According to r²SCAN+rVV10, CsNiS₂ (R3̄m) has an electronic DOS in a window of about ±0.4 eV centered on the Fermi energy of 0.476 states/eV per atom, a spin polarization ratio near the Fermi energy of 95.30 % and a maximum atom-resolved spin moment of 0.908 μB.
According to rMS-RPBEl, AuPdTa₅V (Pmm2) (1 + 1 superlattice) has an electronic DOS in a window of about ±0.4 eV centered on the Fermi energy of 0.941 states/eV per atom, a spin polarization ratio near the Fermi energy of 14.39 % and a maximum atom-resolved spin moment of 1.266 μB.
According to r²SCAN, B₂IrRhSr (F222) (1 + 1 superlattice) has an electronic DOS in a window of about ±0.4 eV centered on the Fermi energy of 0.196 states/eV per atom.
At the r²SCAN level, Rh₄Y₃Zr (P4/mmm) shows an electronic DOS in a window of about ±0.4 eV centered on the Fermi energy of 0.517 states/eV per atom.
At the GGA-PBEsol level, FeZr₂ (I4/mmm) shows an electronic DOS in a window of about ±0.4 eV centered on the Fermi energy of 1.141 states/eV per atom, a spin polarization ratio near the Fermi energy of -0.44 %, a maximum atom-resolved spin moment of 0.778 μB, a magnetocrystalline anisotropy energy (positive for an easy axis) of 0.087 meV per atom, a uniaxial magnetocrystalline anisotropy constant K_u (positive for easy axis) of 0.795 MJ/m³ and an orbital moment of the most magnetic element of 0.017 μB.
According to HSE, Al₂Ru (Pnma) has an electronic DOS in a window of about ±0.4 eV centered on the Fermi energy of 0.311 states/eV per atom.
According to MS-B86bl, HfMgZr (P2/m) (1 + 1 superlattice) has an electronic DOS in a window of about ±0.4 eV centered on the Fermi energy of 0.708 states/eV per atom.
At the AM05 level, CoRu₂Sc₃ (P4/mmm) shows an electronic DOS in a window of about ±0.4 eV centered on the Fermi energy of 0.840 states/eV per atom.